* bare W(110), reaction [C3H5O]* + Hf(NMe2)4 → NMe2* + [C3H5O]Hf(NMe2)3 (Hf(NMe2)4 = tetrakis(dimethylamido)hafnium) at a full inhibitor layer of acetone (bound by acetone → C3H5O* + ½ H2; 4.7 per nm²), 1.48 nm² cell: r2SCAN+rVV10 transition-state Bader charge of the reacting W atom 0.28 e, transition-state Bader charge of the reacting O atom -1.29 e, transition-state Bader charge of the reacting Hf atom 2.48 e, transition-state Bader charge of the reacting N atom -1.15 e